| formula | symmetry | theory | DOS near EF (about ±0.4 eV) [states/eV per atom] |
|---|---|---|---|
| LaAuInGa2 | Imm2 | LDA+SOC | 0.328 |